AlB2InP4 (P3m1), -1.5% biaxial strain in the (0001) plane by SCAN+rVV10 → calculated band-gap energy 0.00 eV
GaHgZr2 (P4/mmm) by TM → calculated band-gap energy 0.00 eV